Task: estimate the MACE-MPA-0 (machine-learned potential) result for a (100) slab of ordered Hf0.5Zr0.5AsS in No. 44 (7.1 Å film).
Answer: surface energy γ 1.11 J/m^2

Q: What does r²SCAN+rVV10 give for a (100) slab of BaTiNiAs2 (barium titanium nickel arsenide) in No. 119 (10.0 Å film) (remark: doubtful: it includes the strain energy of another functional's geometry)?
A: The surface energy γ is 1.36 J/m^2.

Q: What does vdW-DF2 give for AsPbSbZn in No. 24?
A: The density of states N(E) averaged over approximately EF ± 0.4 eV is 0.322 states/eV per atom.

Task: estimate the DFT-PBEsol result for the neutral point defect Ga_Al in ordered ZrPdCuGa0.5Al0.5 in No. 115 (32-atom cell, from the pure elements).
Answer: ΔEf 0.21 eV

Q: What does hybrid DFT (HSE06) give for the point defect Ga_Si (9-fold site) in PdNi2Si4 (palladium nickel silicide) in No. 166 (1 in 16)?
A: The density of states N(E) averaged over approximately EF ± 0.4 eV is 0.223 states/eV per atom.

Q: What does DFT (r2SCAN) give for intermetallic Co2NiGa3 in No. 164?
A: The density of states N(E) averaged over approximately EF ± 0.4 eV is 0.341 states/eV per atom, the spin polarization near the Fermi level is 13.00 % and the largest local spin magnetic moment μ_spin is 1.123 μB.

Q: What does HISS give for a (11-20) slab of O6PoPtSr in No. 149 (10.8 Å film)?
A: The calculated Eg^dir is 1.762 eV.

Task: estimate the hybrid DFT (HSE06) result for the point defect Sc_Nb in A15 triniobium aluminide (1 in 24).
Answer: substitution energy -0.08 eV